First-principles data

According to TASK, oxygen-vacancy–sulfur complex near the interface of an amorphous HfO2 film on amorphous In2O3 (at a depth of 5.4 Å in amorphous HfO2 from interface 1) (remark: one site in one model; a metastable level in HSE06; the defect moves or rebonds away from this site; a nearby site is lower; a lower state of another sort isn't counted; includes a wider rearrangement of the stack; an unsure charge correction; its depth differs with its charge; the same calculation in HSE06 missed its lab check) has a defect level (+5/+4) above EV of a-In2O3 of 0.62 eV.